{"formula": "elemental silicon", "sg": "#194", "case": "cleavage along the (0001) plane, lonsdaleite structure, fracture between atomic layers separated by 2.37 Å", "xc": "r2SCAN+rVV10 on r2SCAN geometries", "remark": "not checked against measurements", "unrelaxed work of separation (both surfaces combined) [J/m^2]": 3.53, "ideal cleavage strength (rigid separation, estimated at the opening where the r2SCAN stress peaks) [GPa]": 23.4}
{"formula": "niobium monophosphide", "sg": "#109", "case": "cleavage along the (001) plane, structure type: NbAs, bulk layer spacing at the cut: 1.91 Å, terminations of the two faces: Nb/P", "xc": "r²SCAN", "remark": "not checked against measurements; r2SCAN probably overstates the clean faces' magnetism", "unrelaxed work of separation (both surfaces combined) [J/m^2]": 4.81, "theoretical cohesive strength for rigid-block separation [GPa]": 33.1, "opening displacement at peak traction [Å]": 0.6, "rigid W_sep per broken bond [eV]": 1.67}
{"formula": "rhenium", "sg": "#194", "case": "cleavage along the (0001) plane, bulk interplanar distance at the cut d = 2.23 Å", "xc": "r²SCAN", "remark": "not checked against measurements; in r2SCAN the structure is unstable, or nearly so, even before it's strained", "unrelaxed work of separation (both surfaces combined) [J/m^2]": 6.16, "theoretical cohesive strength for rigid-block separation [GPa]": 44.3, "opening displacement at peak traction [Å]": 0.54, "rigid W_sep per broken bond [eV]": 0.84}
{"formula": "Si3N4", "sg": "P63/m", "case": "cleavage on the (11-21) plane, β-Si3N4-type structure, cut between atomic planes 0.52 Å apart, with Si outermost on both sides", "xc": "r²SCAN", "remark": "not checked against measurements", "unrelaxed work of separation (both surfaces combined) [J/m^2]": 8.52, "theoretical cohesive strength for rigid-block separation [GPa]": 68.2, "opening displacement at peak traction [Å]": 0.56, "rigid W_sep per broken bond [eV]": 4.19}
{"formula": "ZrSi2", "sg": "Cmcm", "case": "cleavage on the (010) plane, C49 structure, axes c < a < b, cut between atomic planes 1.53 Å apart, with Si outermost on both sides", "xc": "PBEsol on rescaled r2SCAN geometries", "remark": "not checked against measurements", "unrelaxed work of separation (both surfaces combined) [J/m^2]": 4.09, "ideal cleavage strength (rigid separation, estimated at the opening where the r2SCAN stress peaks) [GPa]": 29.9}